Calculated properties

When the C_Si–V_N center in beta-trisilicon tetranitride (P63/m, no. 176) (charge +1, on the N site with 3 Si at 1.73 Å, atom: N with 1 C at 1.40 Å and 2 Si at 1.82 to 1.84 Å, 1.4 Å from the defect) is calculated with r²SCAN (remark: the vacancy's electrons may be shared out unevenly), the Bader charge of N (ground state) is -1.81 e and the change in the Bader charge of N (from the perfect crystal) is 0.50 e.